## otherwise H-passivated Si(001)-2×1 surface, reaction SbH3(g) → SbH2* + H* (dissociative adsorption) at the two atoms of one dimer (bare Si and bare Si), cell cross-section 2.36 nm² parallel to the surface
r2SCAN+rVV10 results
remark: this method missed its lab check on barriers
ΔE‡ (from the adsorbed state): 0.41 eV
ΔE<sub>TS</sub> with reactants at infinite separation as reference: -0.35 eV
reverse reaction barrier: 2.43 eV